Simulation summary

At the PBEsol level, cubic NiBe3 (Pm-3m, No. 221) shows a volume of 8.3 Å³ per atom.
At the PBEsol level, PbSnHfZrO6 (F-43m) (on the lattice of PbSnHfTiO6) shows a mean electron effective mass of 0.24 electron masses.
According to PBE, a sheet of BiSbSeTe2 (remark: doubtful) has an electron affinity of 4.85 eV.
According to PBE, orthorhombic Ta3Hf5Si8 (Pmm2, No. 25) has a density of states within about 0.4 eV of the Fermi level of 0.494 states/eV per atom.
At the PBE level, NbMoCN (R3m) (-2% biaxial strain in the (0001) plane) shows a theoretical band gap of 0.00 eV.
According to MACE-MPA-0 (machine-learned potential), ZrTiNbN3 (Imm2) (-0.8% biaxial strain in the (001) plane) has an energy relative to the unstrained cell of 1.746 meV/atom and a mean in-plane stress, positive in tension of -3.225 GPa.
At the PET-OMat-S (machine-learned potential) level, tetragonal Fe6PdNi (P4/mmm, No. 123) (remark: doubtful: it relaxed to a cell whose proportions differ from the given one's by over 8%) shows a bulk modulus of 145 GPa.
At the PBEsol level, a nanosheet of ferrous telluride (FeTe) shows a lowest optical phonon at the zone centre (negative if imaginary) of 84.60 cm⁻¹.
At the SevenNet-0 (machine-learned potential) level, monoclinic Ca2HfRuO6 (C2/m, No. 12) shows a formation energy of -2.59 eV per atom.
According to r2SCAN, monoclinic GeSiO4 (C2, No. 5) (remark: doubtful) has a hole mass (harmonic mean over directions) of 3.211 m_e.
According to r2SCAN+D3(BJ), monoclinic GeSSe (C2/m, No. 12) has a theoretical smallest direct gap of 0.514 eV.
At the MACE-MPA-0 (machine-learned potential) level, tetragonal Sn2Si3Ge5 (I-4m2, No. 119) shows a lowest optical phonon at the zone centre (negative if imaginary) of 45.26 cm⁻¹.
At the PBEsol level, orthorhombic Ga6AlSb7 (Imm2, No. 44) (pressurized to 6 GPa) shows a mean electron effective mass of 0.13 electron masses.
At the RPBE level, tetragonal Ba2ZrTaO6 (P4/mmm, No. 123) ([100] axis strained uniaxially by -2%) shows a density of states within about 0.2 eV of the Fermi level of 0.197 states/eV per atom.
According to TPSS, Cu2Ag4GaSi (R-3m) has a density of states within about 0.2 eV of the Fermi level of 0.280 states/eV per atom.
At the SevenNet-l3i5 (machine-learned potential) level, orthorhombic W2CoNi (Pmmm, No. 47) shows a volume of 13.1 Å³ per atom.
At the WC level, cubic Nb6AlSb (Pm-3, No. 200) shows a density of states within about 0.2 eV of the Fermi level of 1.387 states/eV per atom.
At the r2SCAN level, tetragonal CrFe4B2Si (I4/mcm, No. 140) shows a density of states within about 0.4 eV of the Fermi level of 0.611 states/eV per atom, a spin polarisation near the Fermi level of -7.51 % and a largest spin moment on one atom of 2.013 μB.
According to PBEsol, In2AlSb2As (P3m1) (+2.4% biaxial strain in the (0001) plane) has an energy relative to the unstrained cell of 10.18 meV/atom and a mean in-plane stress, positive in tension of 2.341 GPa.
At the PBEsol level, orthorhombic HfZr3O8 (Amm2, No. 38) (biaxially strained by -3% in the (001) plane) (remark: doubtful) shows a hole mass (harmonic mean over directions) of 1.171 m_e.
According to r2SCAN+rVV10, Ge2As2Te5 (P-3m1) (+2.4% biaxial strain in the (0001) plane, other dimensions held) has a mean electron effective mass of 0.07 electron masses.
At the PET-MAD-S 1.6 (machine-learned potential) level, hexagonal Ni4GeSi (P-6m2, No. 187) (pressurized to 7.5 GPa) shows a volume of 10.7 Å³ per atom.
At the LDA level, Co2NiSn (F-43m) shows a net magnetic moment of 0.54 μB per atom.
At the r2SCAN level, Mn5Si3-type Y5Si3 ([0001] axis strained uniaxially by -1.5%) shows a mean transverse strain of 0.233 %.